DFT results

r2SCAN+rVV10 with HSE06 band edges run on MgAs4(100) on rhombohedral BaTiO3(11-20) finished: valence offset (film less substrate) = 2.35 eV, conduction offset (film less substrate) = 0.0835 eV
r2SCAN+rVV10 with HSE06 band edges run on Xe(110) on BAs(110), fit 2 finished: valence offset (film less substrate) = -2.63 eV, conduction offset (film less substrate) = 2.59 eV
r2SCAN+rVV10 with HSE06 band edges run on R3m GeTe(11-20) on Fm-3m CaF2(111) finished: valence offset (film less substrate) = 5.53 eV, conduction offset (film less substrate) = -3.26 eV
r2SCAN+rVV10 with HSE06 band edges run on ZnSe(110) on HoNiSb(110) (remark: 4f levels left out) finished: valence offset (film less substrate) = -1.15 eV, conduction offset (film less substrate) = 0.782 eV
r2SCAN+rVV10 with HSE06 band edges run on orthorhombic SrZrO3(010) on AlInP2(100) [zincblende (110)], fit 4 finished: valence offset (film less substrate) = -3.18 eV, conduction offset (film less substrate) = -0.0643 eV
r2SCAN+rVV10 with HSE06 band edges run on BaMoO4(001) on BaSnO3(100) finished: valence offset (film less substrate) = -2.10 eV, conduction offset (film less substrate) = 0.838 eV
r2SCAN+rVV10 with HSE06 band edges run on Cu2ZnGeSe4(101) on CuGaSe2(101) finished: valence offset (film less substrate) = 0.313 eV, conduction offset (film less substrate) = -0.255 eV
r2SCAN+rVV10 with HSE06 band edges run on InGaAs2(100) [zincblende (110)] on InP(110) finished: valence offset (film less substrate) = 0.520 eV, conduction offset (film less substrate) = -0.303 eV
r2SCAN+rVV10 with HSE06 band edges run on ScPtSb(100) on Ca4Al6O13(100) finished: valence offset (film less substrate) = 4.82 eV, conduction offset (film less substrate) = -0.00299 eV
r2SCAN+rVV10 with HSE06 band edges run on Ar(111) on cubic HfO2(111) finished: valence offset (film less substrate) = -3.31 eV, conduction offset (film less substrate) = 1.67 eV
r2SCAN+rVV10 with HSE06 band edges run on KLaO2(10-14) on MgF2(100) finished: valence offset (film less substrate) = 5.31 eV, conduction offset (film less substrate) = 0.810 eV
r2SCAN+rVV10 with HSE06 band edges run on Cc Cu2SiS3(010) on P63/mmc MoTe2(0001), fit 2 finished: valence offset (film less substrate) = -0.925 eV, conduction offset (film less substrate) = 0.373 eV
r2SCAN+rVV10 with HSE06 band edges run on BaTe3(101) on SrS2(100) finished: valence offset (film less substrate) = -0.170 eV, conduction offset (film less substrate) = -1.16 eV
r2SCAN+rVV10 with HSE06 band edges run on NbRuSb(110) on cubic GeTe(110) finished: valence offset (film less substrate) = -0.424 eV, conduction offset (film less substrate) = 0.287 eV
r2SCAN+rVV10 with HSE06 band edges run on Bi2O2S(021) on Ba2PCl(0001) finished: valence offset (film less substrate) = -1.47 eV, conduction offset (film less substrate) = -1.94 eV
r2SCAN+rVV10 with HSE06 band edges run on ThOTe(001) on GaAs(100) finished: valence offset (film less substrate) = -0.658 eV, conduction offset (film less substrate) = -1.42 eV